First-principles data

Formula; System; Method; Remark; Result
AlP(110) [F-43m]/Sr2Nb2O7(010) [Cmc2_1] interface; -; r2SCAN+rVV10; -; "W_sep 1.32 J/m^2; minimum distance across the interface d_min 1.88 Å; interfacial dipole 2.06 eV"
Mo0.75W0.25Te2/HfSe2 van der Waals heterostructure; -; r2SCAN+rVV10 with HSE06 band edges; -; band offset CBM(Mo0.75W0.25Te2) − CBM(HfSe2) 0.992 eV
TiAl on diamond(001); -; r2SCAN with HSE06 band edges; this method failed its lab check; "φ_Bn 3.73 eV; φ_Bp 1.56 eV"
Sn_Si at the TiSi(101)/Si(001) interface; 1.69×10¹⁴ cm⁻²; r²SCAN; "an idealized interface; this method failed its lab check"; "substitutional impurity energy in the bulk of the silicon, referenced to the principal interfacial site 0.29 eV; E(Si site, 7th Si atomic layer) − E(main interface site) 0.26 eV; substitutional impurity energy in the third atomic plane of silicon, referenced to the principal interface site 0.19 eV; E(Si site, 2nd atomic layer of Si) − E(main interface site) 0.12 eV; relative energy when substituting for Si in the first Si atomic layer (main interface site = 0) 0.15 eV; relative energy when substituting for Si in the first TiSi atomic layer (main interface site = 0) 0.00 eV"
PtSi on Si(111), with segregated O; -; r2SCAN with HSE06 band edges; this method failed its lab check; "φ_Bn 0.58 eV; φ_Bp 0.54 eV"
diamond(111) covered by Ti2AlC; -; r²SCAN; -; interfacial energy 1.08 J/m^2
6H-SiC(0001) covered by Sc3CoC4; -; r2SCAN with HSE06 band edges; this method failed its lab check; "φ_Bn 1.02 eV; φ_Bp 1.89 eV"
amorphous Hf2La2O7 on InGaP2; -; dielectric-dependent PBE0; "a learned potential made the glass; this method failed its lab check"; calculated insulator band gap 5.764 eV
VB on SiGe(110); -; r²SCAN; -; interfacial energy 1.81 J/m^2
amorphous Ta0.8Y0.2O1.4N0.6 on GaN; -; r²SCAN; a learned potential made the glass; "mass density of the insulator 7.466 g/cm³; high-frequency dielectric constant of the insulator 4.945"
IrGe(001) [Pnma]/BAs(110) [F-43m] interface; -; r2SCAN+rVV10; this method failed a lab check: work of separation; W_sep 1.77 J/m^2
oxygen on an interstitial interface site of a TiSi(001) film on Si(111); 1.95×10¹⁴ cm⁻²; HSE06; "this method puts another site lower; an idealized interface; the same calculation in r2SCAN failed its lab check"; Schottky barrier height change for electrons relative to the clean interface -0.06 eV
WSi2(110) [I4/mmm]/FePt(101) [P4/mmm] interface; -; r2SCAN+rVV10; -; "W_sep 4.15 J/m^2; minimum distance across the interface d_min 2.50 Å; contact potential difference Φ(WSi2) − Φ(FePt) -0.48 eV"
KTaO3–SrZrO3 heterointerface, coherently strained to (001)-oriented SrZrO3; -; a dielectric-dependent hybrid + spin-orbit coupling; this method failed a lab check: barrier for electrons; band offset CBM(SrZrO3) − CBM(KTaO3) 1.844 eV
TlCl(110) [Pm-3m]/Y2O3(110) [Ia-3] junction; -; r2SCAN+rVV10 with HSE06 band edges; -; "band offset VBM(TlCl) − VBM(Y2O3) 1.32 eV; band offset CBM(TlCl) − CBM(Y2O3) -2.09 eV"
V3B4(110) [Immm]/Sc2Si2O7(010) [C2/m] interface; -; r2SCAN+rVV10; -; "minimum distance across the interface d_min 2.05 Å; interfacial dipole 1.85 eV"
CoGa3 on 4H-SiC(000-1); -; r²SCAN; -; interfacial energy 1.71 J/m^2
InAlP2(110) covered by Pt2Ga3; -; r2SCAN with HSE06 band edges; this method failed its lab check; "φ_Bn 1.26 eV; φ_Bp 0.97 eV"
AlInAs2(100) [P-4m2] [zincblende (110)]/GaAs(110) [F-43m] junction; -; r2SCAN+rVV10 with dielectric-dependent hybrid r2SCAN band edges; not checked against measurements; "band offset VBM(AlInAs2) − VBM(GaAs) -0.14 eV; band offset CBM(AlInAs2) − CBM(GaAs) 0.10 eV"
BP(001) covered by Rh2Si; -; r²SCAN; -; interfacial energy 1.26 J/m^2
Al2O3 with a HfMn overlayer; -; r²SCAN; a learned potential made the glass; "electrode work function (WF) after interface cleavage 3.448 eV; unrelaxed work of separation 3.473 J/m^2"
LaZn5(0001) [P6/mmm] deposited on HfO2(111) [Fm-3m]; -; r2SCAN+rVV10 with HSE06 band edges; this method failed a lab check: a barrier's change between two metals on one substrate; "φ_Bn 1.03 eV; φ_Bp 4.40 eV"
O-terminated diamond(110) covered by HfNi2Ga; -; r2SCAN with HSE06 band edges; this method failed its lab check; "φ_Bn 3.95 eV; φ_Bp 1.35 eV"
Imm2 Cu2SnTe3(121) on C2/c SrGa4O7(100); -; r2SCAN+rVV10; this method failed a lab check: work of separation; W_sep 0.93 J/m^2